intermetallic Y3PtGa3Sn2 (space group P-62m)
functional: GGA-PBEsol
single-crystal elastic constant C33: 155.7 GPa
single-crystal elastic constant C44: 57.51 GPa
ν_VRH: 0.316
longitudinal sound speed in the polycrystalline material: 3.923 km s⁻¹
polycrystalline transverse sound velocity: 2.036 km s⁻¹
elastic Debye temperature θD: 244.1 K

Zr (space group Fm-3m), (110) surface, 4.7 Å film
functional: DFT-LDA
density of electronic states g(E) within roughly 0.2 eV on either side of the Fermi level: 1.673 states/eV per atom

Cu3AsS4 (space group P-43m), W substituting for As, 1 in 4
functional: r2SCAN+SOC
density of electronic states g(E) within roughly 0.4 eV on either side of the Fermi level: 0.242 states/eV per atom

Na3Sr3Sb2Bi (10-10) (space group P-62m), 14.2 Å thick
functional: HSEsol+SOC
ionisation energy: 2.85 eV